Simulation summary

When Pd2/Ag(111) (most stable flat-lying geometry) is calculated with r²SCAN+rVV10, the shortest Pd-Pd distance within the cluster is 2.67 Å, the shortest distance to a surface Ag atom is 2.64 Å, the net Bader charge on the cluster is -0.31 e, the net Hirshfeld spin moment on the cluster is 0.0 μB and the adhesion energy against the free cluster frozen in this shape (positive if bound) is 5.17 eV.

When an adsorbed Pd 4-mer on clean rutile-type TiO₂(110) (most stable three-dimensional or standing geometry) is calculated with r²SCAN+rVV10 (remark: depends on the slab's thickness), the shortest Pd-Pd distance within the cluster is 2.48 Å, the shortest distance to a surface O atom is 2.13 Å, the net Bader charge on the cluster is 0.39 e, the net Hirshfeld spin moment on the cluster is 1.9 μB and the adhesion energy against the free cluster frozen in this shape (positive if bound) is 3.85 eV.